First-principles data

At the MEAM (force field) level, Cr6Fe7 (R-3m, #166) (+1% equibiaxial strain in (0001)) shows a cell volume per atom of 12.4 Å^3/atom.
At the MS-PBEl level, Al9Cu4Ni2 (P-3m1, #164) (under 15 GPa) shows a cell volume per atom of 12.9 Å^3/atom.
According to GGA-PBEsol, BiBa5PO2 (Cm, #8) has a cell volume per atom of 31.1 Å^3/atom.
At the PET-OMat-S (machine-learned potential) level, Bi3AgNi4Ca2 (P-4m2, #115) shows a cell volume per atom of 21.1 Å^3/atom.